Calculated properties

Crystal	Symmetry	Functional	net magnetization [μ_B/atom]
SrCuSeF	P4/nmm	r2SCAN	0.00
cobalt germanide CoGe2	Cmce	r2SCAN	0.00